Calculated properties

HSE06 predicts that KLi2Sb (space group Pmmn) has a computed E_gap of 1.5 eV.